First-principles data

orthorhombic W3S7O2 (Cmmm, no. 65) / DFT (r2SCAN) (remark: doubtful: the cell and its end members may not have kept one structure) / excess enthalpy over a mechanical mixture of P6/mmm WO3 and P6/mmm WS3 224.6 meV atom⁻¹